| Crystal | Space group | System | Functional | Remark | Result |
|---|---|---|---|---|---|
| gas-phase ion-pair formation e⁻ + ZnCl(Me-amd) → ZnCl⁻ + Me-amd⁺ (rearranged) + e⁻ | - | Me-amd: N,N'-dimethylacetamidinato | B2GP-PLYP-D3(BJ)//ωB97X-D3(BJ) | not checked against measurements | thermochemical threshold energy at 0 K 9.82 eV |
| hydrogenated amorphous silicon nitride (SiN:H) with 20% H (modelled as Si44N62H26) | - | one CH4 molecule, at one cell's lowest site, centred 1.91 Å from the nearest atom of the undisturbed glass, closest contact H to H 1.91 Å, at rest | r2SCAN+rVV10 | the glass is a bond-switching model | harmonic wavenumber of the guest with the glass held still (13th highest mode) 310 cm-1; harmonic wavenumber of the guest with the glass held still (14th highest mode) 220 cm-1; harmonic wavenumber of the guest with the glass held still (15th highest mode) 160 cm-1 |
| wolfram | #229 | [100] tensile test under a steady hydrostatic tensile preload of 2 GPa, otherwise free to deform, stress and strain zeroed after preloading | r2SCAN | - | transverse strain (perpendicular to the load and to [010], at 15% tensile strain) -4.4 %; transverse strain (perpendicular to the load and to [010], at 17.5% tensile strain) -5.2 %; transverse strain (perpendicular to the load and to [010], at 20% tensile strain) -6.3 % |
| clean Cu(111) vs. amorphous SiO2 with 4.1 OH/nm² | - | initial uptake of tetrakis(ethylmethylamido)hafnium after the inhibitor butanethiol (100 Pa; a layer with a one-molecule gap in each cell wherever it stays), P_prec = 10 Pa | transition-state theory on r2SCAN+rVV10 (no better than guessing on published processes) | this method missed its lab check on sticking probabilities; first steps on ideal surfaces, not a film's selectivity; one patch of a glass that a learned potential made; the slab has a lower form; this approach missed its lab check on selectivity; uptake on Cu(111) may be too high; uptake on SiO2 may be too high | log10 of the uptake rate on Cu(111) over that on SiO2 (150 °C) -28.3; log10 of the uptake rate on Cu(111) over that on SiO2 (250 °C) -24.4 |
| low quartz (silicon(IV) oxide) | - | Ag at an interstitial site, spin-polarized, total moment 1 μB at charge state +2 and 0 μB at charge state +1 | DD-r2SCAN | such values missed their lab check | emission width at 0 K (electron capture at charge +2) 0.65 eV |
| reaction 6 Al(CH3CH(CH2)CH3)3(g) + 1/2 [ScCl3]2(g) → Al3Sc(s) + 3 Al(CH3CH(CH2)CH3)2Cl(g) + 12 CH3C(CH2)CH3(g) + 6 H2(g) | - | - | ωB97M-V with measured sublimation enthalpies and rev-vdW-DF2's formation energy of the solid | this method missed its lab check | reaction enthalpy at 298 K 7.87 eV |
| SiCl3CH3 adsorbed on Si-terminated NbSi2(10-12) | - | - | optB88-vdW//rev-vdW-DF2 | the same calculation in rev-vdW-DF2 missed its lab check | adsorption energy (negative if bound) -0.54 eV; formation energy (against CH4(g), SiH4(g), HCl(g) and H2(g)) -2.99 eV |
| wz-Al0.75Sc0.25N with O impurities on 12.5% of anion lattice sites, compensated by vacancies on 4.17% of cation lattice sites | - | σ = 0, monodomain, single SQS configuration, Al34Sc12N42O6 | r2SCAN+rVV10 | not checked against measurements | piezoelectric constant e33 2.01 C/m²; piezoelectric constant e31 -0.60 C/m²; piezoelectric constant e15 -0.24 C/m²; piezoelectric constant e31,f of a clamped film -1.59 C/m² |
| CH2CH(ads) → CH2(ads) + CH(ads) on Ir(111) | - | - | RPBE//rev-vdW-DF2 | not checked against measurements | reaction energy (each species adsorbed separately) -0.20 eV |
| gas-phase dissociation GaH3(NH3)⁻ (in loosely held pieces) → GaH2(NH3)⁻ (as loosely held pieces) + H | - | - | ωB97M-V//ωB97X-D3(BJ) | not checked against measurements; the ion is at best metastable; a dipole-bound anion wouldn't show in this basis | dissociation energy at 0 K 2.43 eV |
| non-centrosymmetric orthorhombic HfO2 (Pca2_1) with a cation-site La fraction of 12.5%, a compensating O-site vacancy fraction of 3.12% and dopant clustering on adjacent sites | - | zero stress, Hf28La4O62 supercell, single domain, axis 1 ∥ long axis, axis 3 ∥ P (fluorite reference) | r2SCAN | not checked against measurements; the polar phase is strongly distorted; uncertain, as one strain is very soft | piezoelectric constant d31 -1.4 pm/V; piezoelectric constant d32 -2.1 pm/V; piezoelectric constant d15 4.8 pm/V; piezoelectric constant d24 20.3 pm/V |
| surface reaction Ta(NH2)F5* → TaF5* + NH2* on the N termination of ε-phase TaN(10-11) | - | - | optB88-vdW//rev-vdW-DF2 | the same calculation in rev-vdW-DF2 missed its lab check; a bond is so stretched that an adsorbate may be little more than its pieces; the barrier may be far too high, as the path may not begin at the reactant's lowest pose | activation barrier from the adsorbed reactant 0.97 eV |
| zinc-blende Ge0.5Si0.5 | - | Mg at an interstitial site | DD-RSH-CAM | a lower state may be missing; a less sure level; may be too deep; this method missed its lab check | transition level above valence band (+2/+1) 0.65 eV; transition level below conduction band (+2/+1) 0.36 eV |
| bare Ti(0001) | - | etch step XeF2(g) → F (on 3 Ti) + XeF (on 3 Ti) (XeF2 breaking its Xe-F bond), 1.19 nm² cell | rev-vdW-DF2//r2SCAN+rVV10 | not checked against measurements; its electronic state is in doubt; r2SCAN+rVV10's magnetism here may be an artefact | reaction energy (from the separated reactants to the product) -5.34 eV |
| cobalt disilicide | #225 | vacancy-mediated migration of Mg, replacing silicon, with a silicon-site vacancy as its partner | PBEsol on r2SCAN geometries | not checked against measurements; an upper bound; activation energies built on it missed their lab check | migration barrier (in all three dimensions) 1.93 eV; top of the highest hop in which the guest moves (above the lowest guest-vacancy pair) 0.61 eV |
| NH* dissociation into H* and N* on F-covered Rh(111) (13.9 F atoms nm⁻²) | - | slab area 1.01 × 10⁻¹⁴ cm² per cell | harmonic transition-state theory on RPBE//rev-vdW-DF2 | - | log10 of the forward rate constant in s⁻¹ (200 °C) -7.4; log10 of the forward rate constant in s⁻¹ (300 °C) -3.8; log10 of the forward rate constant in s⁻¹ (400 °C) -1.2 |
| Al_3/1T-PtSe2 (monolayer) | - | lowest-energy isomer identified, without surface reaction | PBEsol | the same calculation in r2SCAN+rVV10 missed its lab check; rests on an intact structure that is metastable against reacting with the surface; the flat form isn't level | binding energy per atom against isolated adatoms (positive if bound) 0.25 eV; energy to detach one atom as an isolated adatom 0.57 eV; energy per atom relative to the bulk metal 1.31 eV; binding energy per atom against free atoms (positive if bound) 2.50 eV |
| m-ZrO2 (111) slab in vacuum (P21/c, 5 cation layers) | - | pristine surface | r2SCAN+rVV10 | this method missed its lab check | change from the bulk in the spacing between cation layers 1 and 2 (counted from the surface, mean of both faces) -0.2 %; change from the bulk in the spacing between cation layers 2 and 3 (counted from the surface, mean of both faces) 0.3 % |
| interstitial H2O (molecular or as 2 OH) in a-In-Ga-Zn-O with In:Ga:Zn = 3:1:1 | - | at a site beside a void where it rests at charge 0 as two hydroxyls, with O bonded to Ga at 1.89 Å, In at 2.23 Å, and O bonded to Ga at 1.97 Å, In at 2.23 Å, Fermi level at the conduction band minimum, against water vapour | HSE06 | a learned potential made the glass; not checked against measurements, and a related check on crystals missed; without dispersion; one site in one model | formation energy (charge 0) -0.72 eV |
| Si substituting for Co at the coincidence interface of Si-terminated CoSi2(111) with Ru(0001) | - | one antisite atom per 0.86 nm², matched at 7:13 surface cells, rotated by 5.2°, Ru strained by 2% and 2% | PBEsol | the same calculation in r2SCAN missed its lab check; an idealized interface, with no sites tried inside the Ru; the conductor would break within itself first | Rice-Wang change in the work of separation per antisite atom (negative if embrittling) (antisite atom on the CoSi2 fracture surface) -0.25 eV |
| a 6-atom Ir cluster on β-Si3N4(10-10) with 4.5 NH2 and 4.5 NH per nm² | - | unreacted with the surface | r2SCAN+rVV10 | this method missed its lab check; may include a change of the surface itself; an atom lies within the surface; the program warned about an electronic state; the flat form isn't level | energy of the heaped or upright form less the flat-lying form -0.39 eV |
| MoS2 monolayer on a polar single-layer CuBiP2S6 substrate | - | 2×2-on-1×1 interface, polar layer strained to the common lattice, with both its dipole and its Cu side facing away from MoS2 | rev-vdW-DF2 | not checked against measurements | interlayer binding energy 16.94 meV/Å²; interlayer spacing between the facing atomic planes 3.230 Å; electrostatic potential step (vacuum above minus below) -0.350 V |
| α-aluminum(III) oxide | #167 | substitutional Se on the O site, net spin 1 μB at charge +3 and 0 μB at charge +2, in a metastable form at charge +3 and +2 | r2SCAN | one charge is never the lowest (negative U); this method missed its lab check | transition level above valence band (+3/+2) 1.71 eV; transition level below conduction band (+3/+2) 5.44 eV |
| CH3I adsorbed on the Al-terminated θ-CuAl2(001) surface | - | - | r2SCAN+rVV10//rev-vdW-DF2 | the same calculation in rev-vdW-DF2 missed its lab check | adsorption energy (negative if bound) -0.53 eV; formation energy (against CH4(g), HI(g) and H2(g)) 0.20 eV |
| 2×1-reconstructed Si(100) with both atoms of each dimer terminated by one H apiece | - | SiHCl3 adsorbed, in-plane cell area 1.18 nm², pressure of the gas 10 Pa | transition-state theory on r2SCAN+rVV10 | not checked against measurements | log10 of the equilibrium fractional coverage by the intact molecule, ignoring reactions (250 °C) -9.8 |
| clean Ru(0001) surface | - | reaction Ru(dmbd)(CO)3 → C9H9O3Ru* + H* (by C-H scission; Ru(dmbd)(CO)3 = tricarbonyl(2,3-dimethylbutadiene)ruthenium) at a full inhibitor layer of bis(dimethylamino)dimethylsilane (bound by SiMe2(NMe2)2 → SiC6H17N2* + ½ H2; 1.9 per nm²), 1.57 nm² of surface per supercell | r2SCAN+rVV10 | not checked against measurements; the inhibitors move aside, over an unknown barrier | reaction energy (from the separated reactants to the adsorbed products) -0.25 eV |
| 4H-carborundum | - | C self-interstitial, spin-polarized, total moment 0 μB at charge state +2 and 1 μB at charge state +1 | HISS | - | mass-weighted displacement ΔQ between the charge states (+2/+1) 1.06 amu^½ Å; largest displacement of an atom between the charge states (+2/+1) 0.09 Å |
| SiCl(OH)2 → SiCl(OH) + OH (gas phase) | - | - | B2GP-PLYP-D3(BJ)//ωB97X-D3(BJ) | not checked against measurements | bond dissociation energy at 0 K 3.45 eV |
| gas-phase dissociation SiH3(SMe)⁺ → SiH3 + SMe⁺ | - | - | ωB97M-V//ωB97X-D3(BJ) | not checked against measurements | dissociation energy at 0 K 3.88 eV |
| polar orthorhombic (Pca21) Hf0.5Zr0.5O2 with Y on 3.12% of the cation sites, Sc on 3.12% of the cation sites and compensating vacancies on 1.56% of the O sites | - | stress-free, one quasi-random Hf15Zr15YScO63 cell, single domain, axis 1 the long one and 3 along the polarization as counted from fluorite | r2SCAN+rVV10 | not checked against measurements | piezoelectric constant e33 -1.35 C/m²; piezoelectric constant e31 -1.31 C/m²; piezoelectric constant e32 -1.47 C/m²; piezoelectric constant e15 -0.19 C/m²; piezoelectric constant e24 0.67 C/m² |
| C | Fd-3m | Cl on C's site, charge -1, 2 unpaired electrons, no free-carrier scattering | HSE06 (partly with r2SCAN force constants) + T-matrix and Boltzmann transport | the same calculation in r2SCAN missed its lab check on dopants that give free carriers; leaves out scattering by the defect's spin or reorientation; from a small supercell, whose images affect the defect strongly | lattice thermal conductivity at 300 K (1e17 defects/cm³) 2590 W/(m K); lattice thermal conductivity at 300 K (1e18 defects/cm³) 2400 W/(m K); lattice thermal conductivity at 300 K (1e19 defects/cm³) 1610 W/(m K); lattice thermal conductivity at 300 K (1e20 defects/cm³) 651 W/(m K) |
| InGaZnO4 (amorphous) | - | In atom (bonded to 6 O; 2.70 Å from the defect) at interstitial H (charge -1; as a hydroxyl; nearest metals Ga at 2.4 Å, Zn at 2.7 Å, In at 2.7 Å, Ga at 2.9 Å and Ga at 3.0 Å) | r2SCAN | not checked against measurements; a learned potential made the glass; metals trap two of the electrons, and in HSE06 such forms are almost never as stable as charge +1; includes a lasting rearrangement of the glass; without the cell's charged background, about 0.2 eV higher per unit of positive charge; with the core hole its sign may differ | initial-state In 1s binding-energy shift (relative to its element's mean in the defect-free film) -0.12 eV; initial-state In 1s binding-energy shift (relative to the same atom without the defect) 0.00 eV |